Calculated properties

r2SCAN meta-GGA gives ThLi₂Ge₂ (#129) (without spin polarization) a bulk elastic modulus of 67 GPa.

r2SCAN+rVV10 gives K2ZnP2O7 (P42/mnm) a bulk elastic modulus of 55 GPa.

r2SCAN meta-GGA predicts that Ti2Cu2In (P4/mbm) has a bulk elastic modulus of 128 GPa.

r2SCAN+rVV10 predicts that PtCu₂Cl₆ (#12) has a bulk elastic modulus of 19 GPa.

r2SCAN meta-GGA gives ZnLuSi (#194) a bulk elastic modulus of 94 GPa.

r2SCAN+rVV10 predicts that Zn₄RbAs₃ (#123) has a bulk elastic modulus of 41 GPa.

r2SCAN meta-GGA gives Ni₂Re (#194) a bulk elastic modulus of 306 GPa.

r2SCAN meta-GGA gives Gd3BSb (Pm-3m) a bulk elastic modulus of 63 GPa.

r2SCAN meta-GGA predicts that YCo3C (Pm-3m) has a bulk elastic modulus of 156 GPa.

r2SCAN+U predicts that Cr₂Al₃Co₃O₁₂ (#146) has a bulk elastic modulus of 240 GPa.

r2SCAN+rVV10 predicts that OsSbTe (#14) has a bulk elastic modulus of 137 GPa.

r2SCAN meta-GGA predicts that ULiO₃ (#63) has a bulk elastic modulus of 169 GPa.